hexagonal Sn3RhRu2U3 (space group No. 174)
functional: DFT (LDA)
magnetization M: 0.5 μB per atom

(100) monoclinic V2GeO6 surface (space group No. 12), 13.8 Å thick film
functional: DFT (r2SCAN)
magnetization M: 0.2 μB per atom

tetragonal Cu2GdGe2 (space group No. 139)
functional: hybrid DFT (HSE06)
magnetization M: 1.4 μB per atom

rhombohedral CuO2Br (space group No. 166)
functional: hybrid DFT (HSE06)
magnetization M: 0.4 μB per atom

(110) tetragonal Zn3Pd2Ti surface (space group No. 99), 9.0 Å thick film
functional: hybrid DFT (HSE06)
magnetization M: 0.2 μB per atom

tetragonal Ir2CoFe13 (space group No. 123)
functional: DFT-PBEsol
magnetization M: 2.2 μB per atom

cubic CoV (space group No. 221)
functional: hybrid DFT (HSE06)
magnetization M: 1.0 μB per atom

(110) tetragonal Ni2Fe3Mn surface (space group No. 99), 8.0 Å thick film
functional: DFT-PBEsol
magnetization M: 2.2 μB per atom

(001) orthorhombic Zn2Fe surface (space group No. 63), 4.2 Å thick film
functional: DFT-PBEsol
magnetization M: 0.7 μB per atom

(0001) hexagonal NiCo3 surface (space group No. 194), 7.9 Å thick film
functional: DFT (LDA)
magnetization M: 1.4 μB per atom

(100) tetragonal AlNiCoRu surface (space group No. 119), 7.2 Å thick film
functional: DFT (r2SCAN)
magnetization M: 0.9 μB per atom

(11-20) trigonal Ni2SrF6 surface (space group No. 162), 10.4 Å thick film
functional: DFT-PBEsol
magnetization M: 0.4 μB per atom